Computed values

1. Wulff-shaped particle of brookite (Pbca) TiO2, bare, from bulk and surface energies alone: r2SCAN+rVV10 (remark: this method missed its lab check; probably wrong, as the bulk phases come out in the wrong order) equivalent sphere diameter above which it is more stable than the rutile (P42/mnm) phase (at that phase's density) 6.2 nm